{"formula": "lone K atom on free-standing trigonal-prismatic (1H) monolayer MoS2 with two O replacing the stacked S pair of one column", "case": "adsorption minimum, periodically repeated 81-atom sheet", "xc": "HSE06+rVV10 on r²SCAN+rVV10 geometries", "remark": "the spin state depends on the k-mesh", "HOMO level, with the atom-side vacuum level as zero [eV]": -3.78, "E_LUMO − E_vac (atom side) [eV]": -3.48}
{"formula": "one Ta atom on free-standing pristine monolayer 1H-MoS2, at 2% biaxial tension", "case": "where it lands, in a periodic sheet of 81 atoms", "xc": "r²SCAN+rVV10", "HOMO level, with the atom-side vacuum level as zero [eV]": -4.98, "E_LUMO − E_vac (atom side) [eV]": -4.57}
{"formula": "one V atom on suspended single-layer 1H-WSe2 with a vacancy cluster of one W plus its six nearest-neighbour Se atoms", "case": "adsorption minimum, periodically repeated 74-atom sheet", "xc": "r²SCAN+rVV10", "HOMO level, with the atom-side vacuum level as zero [eV]": -5.24, "E_LUMO − E_vac (atom side) [eV]": -4.59}